First-principles data

## monoclinic Mg₂BeCd₂Te₅ (space group Cm, No. 8), As incorporated on the Te sublattice (AsTe) (site 3 of 5), 1/15 substitution
LAK results
remark: doubtful: it includes the strain energy of another functional's geometry
energy of substitution: 1.84 eV